Computed values

[DD-PBE0 on HSE06 geometries] HfZrO4 (space group No. 7), substitutional aluminum on the hafnium site neighboring substitutional titanium on the hafnium site (Al_Hf–Ti_Hf), polar orthorhombic phase, Hf and Zr in alternate (001) planes, charge -2, spin 1/2, about C1 symmetry, nucleus: Ti with 6 O at 1.98 to 2.19 Å, part of the defect and with the most spin (remark: transition-metal guests' couplings missed their lab check; the orbital term is left out, and may be large): axial ⁴⁷Ti hyperfine coupling b (A∥ = a + 2b) = 16.1 MHz
[DD-PBE0 on HSE06 geometries] beta-Si3N4, substitutional carbon on the silicon site neighboring substitutional titanium on the silicon site (C_Si–Ti_Si), charge -1, spin 1/2, about Cs symmetry, nucleus: Ti with 5 N at 1.93 to 2.42 Å, part of the defect and with the most spin (remark: transition-metal guests' couplings missed their lab check; the orbital term is left out, and may be large): axial ⁴⁷Ti hyperfine coupling b (A∥ = a + 2b) = -14.4 MHz
[PBEsol on HSE06 geometries] β-Ga2O3 (space group C2/m), Ti on Ga's site next to interstitial H, charge +1, spin 1/2, on the Ga site with 6 O at a mean 2.00 Å, about C1 symmetry, nucleus: Ti with 6 O at 1.95 to 2.21 Å, part of the defect and with the most spin (remark: transition-metal guests' couplings missed their lab check; the orbital term is left out, and may be large): axial ⁴⁷Ti hyperfine coupling b (A∥ = a + 2b) = 14.2 MHz
[PBEsol on HSE06 geometries] rutile (TiO2), substitutional aluminum on the titanium site neighboring substitutional fluorine on the oxygen site (Al_Ti–F_O), charge -1, spin 1/2, about C1 symmetry, nucleus: Ti with 6 O at 1.88 to 2.06 Å, 2.89 Å from the atom with the most spin (remark: hardly checked against measurements for such a metal; the orbital term is left out, and may be large): axial ⁴⁷Ti hyperfine coupling b (A∥ = a + 2b) = 1.73 MHz